First-principles data

CuNi2Ru [P-6m2], neutral vacant Ru site, 36-atom supercell, referenced to the pure elements
functional: PBEsol
remark: doubtful
defect formation energy: 1.40 eV

NiRu2V [P4/mmm]
functional: r²SCAN
density of states within about 0.4 eV of the Fermi level: 0.779 states/eV per atom